## L11 PdPt, Li incorporated on the Pd sublattice, 1 in 16
LDA results
remark: doubtful
substitution energy: -1.44 eV

## cubic scandium nitride
PBEsol results
density of states within about 0.4 eV of the Fermi level: 0.040 states/eV per atom
shear modulus (Hill average): 166.5 GPa
Young's modulus (Hill average): 396.8 GPa
elastic constant C11: 429.9 GPa
elastic constant C12: 106.3 GPa
elastic constant C44: 169.8 GPa

## ordered Ga0.5Al0.5N (Pmn2_1), O incorporated on the N sublattice (next to 3 Al and 1 Ga), 1 in 16
PBEsol+D3(BJ) results
net spin moment of the cell: 0.926 μB
largest spin moment on one atom: 0.296 μB

## niningerite (magnesium sulfide), (001) face, 15.7 Å film
r2SCAN results
calculated smallest direct gap: 3.710 eV

## ordered MgS0.875Se0.125 (P3m1), neutral Mg-site vacancy (site 7 of 8), 48-atom cell
PBE results
net spin moment of the cell: 1.925 μB
largest spin moment on one atom: 0.278 μB

## SiC (Cm)
PBE results
remark: doubtful
density of states within about 0.4 eV of the Fermi level: 0.131 states/eV per atom

## In4Se3S (P3m1), neutral S-on-Se antisite (site 3 of 3), 32-atom cell
PBE+D3(BJ) results
calculated widest gap near the Fermi level: 0.480 eV
calculated gap between filled and empty levels: 0.480 eV

## TiSeTe (P3m1), sheet, 2 layers
LDA results
remark: doubtful
work function: 5.07 eV